First-principles data

β-Si<sub>3</sub>N<sub>4</sub>(0001) with 6.0 NH<sub>2</sub>/nm² and 6.0 NH/nm², band of the antisymmetric N-H stretch of NH2 bonded to Si (one mode per cell) at the reacting site after the step N-H* + HfI4 → N-HfI3* + HI, cell area 1.5 nm² by r2SCAN+rVV10 (remark: the product may have lower forms) → average length of the bonds undergoing the stretching vibration 1.012 Å, Cartesian interatomic force constant along the bond 41.7 eV/Å²
clean Mo(110), band of the antisymmetric C-H stretch of CH3 bonded to C (4 modes per cell) at the reacting site after the step AlMe2(OiPr) → AlMe(OiPr)* + Me*, cell area 1.1 nm² by rev-vdW-DF2 (remark: the product may have lower forms) → average length of the bonds undergoing the stretching vibration 1.102 Å
(101) surface of α-cristobalite SiO<sub>2</sub> with 4.9 Q³ silanols/nm², band of the C-O stretch of O bonded to C and Hf (mixed with the Si-O stretch of O bonded to Hf and Si; the lower in wavenumber of 2 such; one mode per cell) at the reacting site after the step O-HfCl3* + iPrOH → O-HfCl2(OiPr)* + HCl (earlier: HfCl4 binds at O-H and loses Cl as HCl), cell area 1.6 nm² by rev-vdW-DF2 (remark: the product may have lower forms) → average length of the bonds undergoing the stretching vibration 1.427 Å
a-InGaZnO<sub>4</sub> terminated by OH at an areal density of 6.9 nm⁻², band of the O-H stretch of OH bonded to Ga (one mode per cell) at the reacting site after the step O-H* + O-ZnEt* → (O)2Zn* + C2H6 (earlier: ZnEt2 binds at O-H and loses Et as C2H6), cell area 1.2 nm² by r2SCAN+rVV10 (remark: one small patch, and a learned potential made the glass; the product may have lower forms) → average length of the bonds undergoing the stretching vibration 0.962 Å, Cartesian interatomic force constant along the bond 50.1 eV/Å²
H:Si(001)-2×1, band of the Si-B stretch of BH2 bonded to two Si (mixed with the wag of BH2 bonded to two Si; the higher in wavenumber of 2 such; one mode per cell) at the reacting site after the step BH3(g) + H* → BH2* + H2(g) (at a surface Si atom), cell area 2.4 nm² by r2SCAN+rVV10 (remark: other bonds also changed, which the equation doesn't show; the product may have lower forms) → average length of the bonds undergoing the stretching vibration 1.925 Å, Cartesian interatomic force constant along the bond 13.1 eV/Å², share of the assigned vibration in the band 57 %
4H-SiC(0001):OH (1 OH per top Si), band of the antisymmetric N-C stretch of CH3 bonded to N (mixed with the rock of CH3 bonded to N; 3 modes per cell) at the reacting site after the step O-H* + Hf(NMe2)4 → O-Hf(NMe2)3* + HNMe2, cell area 1.0 nm² by r2SCAN+rVV10 (remark: an idealized termination; the product may have lower forms) → average length of the bonds undergoing the stretching vibration 1.452 Å, Cartesian interatomic force constant along the bond 19.7 eV/Å², share of the assigned vibration in the band 62 %
bare Ru(0001), band of the antisymmetric N-C stretch of CH bonded to two C and N (mixed with the rock of CH3 bonded to C; one mode per cell) at the reacting site after the step SiH3(NiPr2) → SiH3* + NiPr2*, 1.0 nm² cell by rev-vdW-DF2 (remark: the product may have lower forms) → average length of the bonds undergoing the stretching vibration 1.476 Å
hydroxylated m-HfO<sub>2</sub>(-111) surface (OH coverage: 2.3 nm⁻² terminal, 2.3 nm⁻² bridging), band of the symmetric C-H stretch of CH3 bonded to Al (one mode per cell) at the reacting site after the step O-H* + AlMe3 → O-AlMe2* + CH4, cell area 1.3 nm² by r2SCAN+rVV10 (remark: the product may have lower forms) → average length of the bonds undergoing the stretching vibration 1.097 Å, Cartesian interatomic force constant along the bond 29.5 eV/Å²
adsorbate-free α-Al<sub>2</sub>O<sub>3</sub>(0001), band of the Mo-O stretch of O bonded to two Al and Mo (mixed with the skeletal bend at Al bonded to six O; one mode per cell) at the reacting site after the step MoF6 → MoF5* + F*, cell area 1.4 nm² by DFT (PBEsol) (remark: the product may have lower forms) → average length of the bonds undergoing the stretching vibration 1.816 Å